Computed values

NaCl-type NaI (100)/tetragonal Cu2HgSiTe4 (001) interface by r2SCAN+rVV10 -> interface separation energy 0.334 J/m^2, shortest interatomic distance across the interface 2.78 Å, interface dipole Δ -0.671 eV
rock salt-type HfC (110)/Mo (110) interface by r2SCAN+rVV10 -> work of interfacial separation per unit area 4.91 J/m^2, adhesion energy Wad (capped at twice the metal's surface energy) 4.91 J/m^2, contact angle (CA) 62.8 °, interfacial distance 1.78 Å
orthorhombic perovskite SrNbO3 (010)/orthorhombic SrZrO3 (010) interface by r2SCAN+rVV10 (remark: this method failed a lab check: work of separation) -> interface separation energy 2.88 J/m^2
face-centered cubic Pd (110)/hexagonal BeO (11-20) interface, fit 3 by r2SCAN+rVV10 (remark: this method failed a lab check: work of separation) -> interface separation energy 0.942 J/m^2